Formula & System & Method & Remark & Mean O 1s binding energy shift in the initial-state approximation, relative to the same atoms without the defect [eV] \\
\hline
amorphous InGaZnO4 (cooled at 270 K/ps) & 14 O atoms (those within 4 Å of the defect) at an O vacancy (charge +2; the missing O was bonded to 1 In and 2 Zn; nearest metals Zn at 1.9 Å, Zn at 2.3 Å, In at 2.4 Å, Zn at 3.3 Å and In at 3.3 Å) & DFT (r2SCAN) & not checked against measurements; a learned potential made the glass; without the cell's charged background, about 0.2 eV higher per unit of positive charge & 0.04 \\